Computed values

Within BLYP, Ba5SrTa2N6 (space group Amm2) (remark: doubtful: it includes the strain energy of another functional's geometry) is found to have an E_mix (ref. Sr3TaN3 and Ba3TaN3, both Cmcm) of 14.19 meV atom⁻¹.